DFT results

K6ZnTe4 (P63mc), -2% biaxial strain in the (0001) plane / PBE / lattice parameter along the a axis: 10.76 Å / c-axis length: 8.653 Å / theoretical density: 3.100 g/cc / mean nearest-neighbour (NN) spacing: 3.159 Å / shortest bond length from Zn to its first coordination sphere: 2.732 Å / longest center-to-vertex distance in the Zn coordination polyhedron: 2.768 Å
GeAsO3 (Fm-3m) / SevenNet-l3i5 (machine-learned potential) / enthalpy of formation: -0.6 eV/atom
In2Ga2SSe3 (P3m1), +1% biaxial strain in the (0001) plane / PET-MAD-S 1.6+D3(BJ) (machine-learned potential) (remark: without LO-TO splitting) / highest Γ-point phonon frequency: 295 cm^-1
NaInW$_2$O$_8$ (No. 3) / PBEsol / average of the 6 shortest interatomic distances from the Na site: 2.316 Å
Ti$_3$V$_2$S$_2$Se$_8$ (No. 156) / PBE+D3(BJ) / density of states N(E) averaged over approximately E$_F$ ± 0.4 eV: 0.463 states/eV per atom / electron spin polarization in an energy window around E$_F$: 23.11 % / largest atomic spin magnetic moment: 1.005 μB
Ga2AlAs3 (Imm2) / LDA (VWN) / hole effective mass (harmonic mean over directions): 0.079 m_0
TaWCrC (P-3m1), +2.4% uniaxial strain along [0001] / PET-MAD-S 1.6 (machine-learned potential) / V/N: 13 A^3/atom
WZ GaAs, +2% biaxial strain in (10$\bar{1}$0), no Poisson relaxation / Tersoff (force field) / strain energy: 9.342 meV atom⁻¹ / mean in-plane stress (negative in compression): 3.146 GPa
AgNbO3 (Cmcm) / HSE06@PBE / calculated band-gap energy: 2.9 eV; vs experiment: AgNbO3 (phase not stated): band gap 2.8 eV (approximate)
PtAg (Pm-3m) / EAM (force field) / ΔE relative to P63/mmc: 158.6 meV atom⁻¹
Cd$_3$SnTe$_4$ (No. 221) / PET-OMat-S (machine-learned potential) (remark: without LO-TO splitting) / highest Γ-point phonon frequency: 102 cm^-1
BaSe$_3$ (No. 113), biaxially strained by +0.75% in the (001) plane / PET-OMAD-S (machine-learned potential) / frequency of the lowest Γ-point optical mode (negative values denote imaginary frequencies): 55.45 cm^-1
Sb$_2$Te$_3$, nanosheet / HSE06 / ionisation energy: 5.2 eV
GeSiCSn (Pmm2), at 8 GPa / PBE / lattice parameter along the a axis: 3.187 Å / b: 3.921 Å / c-axis length: 5.459 Å / theoretical density: 5.633 g/cc / mean nearest-neighbour (NN) spacing: 2.083 Å / shortest bond length from Ge to its first coordination sphere: 2.354 Å
ZnO (No. 216) / MACE-MPA-0 (machine-learned potential) / compression modulus: 129 GPa; vs experiment: ZnO (zincite, P63mc): bulk modulus 139.4 GPa (polycrystal, 298 K, adiabatic, 99% dense, ultrasonic interferometry)
VFeSb (No. 216), in the NbFeSb lattice / r2SCAN / G$_H$: 51.42 GPa / Young's modulus E in the Hill approximation: 124.7 GPa / C$_{11}$: 161.0 GPa / C$_{12}$: 27.80 GPa / C$_{44}$: 43.21 GPa
PtPdNi2Si4 (Pm), -3.6% biaxial strain in the (010) plane, other dimensions held / PBE / mean nearest-neighbour (NN) spacing: 2.301 Å / shortest bond length from Si to its first coordination sphere: 2.244 Å / longest center-to-vertex distance in the Si coordination polyhedron: 2.565 Å
CoCu$_2$ (No. 139) / MEAM (force field) / frequency of the lowest Γ-point optical mode (negative values denote imaginary frequencies): 146.8 cm^-1
AlTaO$_4$ (No. 119) / PBEsol / theoretical density: 6.556 g/cc / mean nearest-neighbour (NN) spacing: 1.935 Å / lattice parameter along the a axis: 3.810 Å / c-axis length: 9.491 Å / average of the 6 shortest interatomic distances from the Al site: 1.935 Å; vs experiment: AlTaO4 (alumotantite, Pbcn): density 7.47 g/cm³
CoCuAl$_2$ (No. 67), biaxially strained by +3% in the (001) plane / LDA (VWN) / density of states N(E) averaged over approximately E$_F$ ± 0.2 eV: 0.139 states/eV per atom
Al2ZrO5 (Cmcm) / LAK / hole effective mass (harmonic mean over directions): 1.194 m_0
gamma-Cu$_5$Zn$_8$ / PBE (remark: doubtful) / density of states N(E) averaged over approximately E$_F$ ± 0.4 eV: 0.204 states/eV per atom
C, nanosheet, biaxial strain ε$_∥$ = +1.6% / PBE (remark: without LO-TO splitting) / highest Γ-point phonon frequency: 1472 cm^-1
FeNi$_2$Ge (No. 123) / PBE (remark: not the ground state) / V/N: 12 A^3/atom
WMoSe4, sheet / rSCAN / electron effective mass: 0.43 m_0
In$_7$P$_4$As$_3$ (No. 8) / r2SCAN (remark: doubtful: it includes the strain energy of another functional's geometry) / enthalpy of formation: -0.4 eV/atom
ZnGa$_2$GeO$_6$ (No. 87) / HSE06@PBE (remark: doubtful: the gap is so narrow that the bands may be crossed or inverted) / calculated minimum direct band gap: 0.160 eV
In$_2$GaAs$_3$ (No. 44), sheared by +6.75% between the [001] and [100] axes / PET-OMat-S (machine-learned potential) (remark: without LO-TO splitting) / highest Γ-point phonon frequency: 235 cm^-1
Fe$_2$O$_3$ (No. 167), biaxially strained by -3% in the (0001) plane / PBEsol / density of states N(E) averaged over approximately E$_F$ ± 0.2 eV: 0.770 states/eV per atom / electron spin polarization in an energy window around E$_F$: -96.92 % / largest atomic spin magnetic moment: 0.933 μB / strain energy: 16.91 meV atom⁻¹ / mean in-plane stress (negative in compression): -10.14 GPa; vs experiment: unstrained Fe2O3 (α, corundum, R-3c): ordered moment 5 μB (for Fe)
cubic SrF$_2$, -2.25% biaxial strain in (001), no Poisson relaxation / PET-OMat-S+D3(BJ) (machine-learned potential) / strain energy: 8.815 meV atom⁻¹ / mean in-plane stress (negative in compression): -4.052 GPa
Al$_3$P$_2$As (No. 156) / PBE / compression modulus: 77 GPa
Cs$_2$AgYCl$_6$ (No. 225), biaxially strained by -1% in the (001) plane / PBEsol (remark: without LO-TO splitting) / highest Γ-point phonon frequency: 301 cm^-1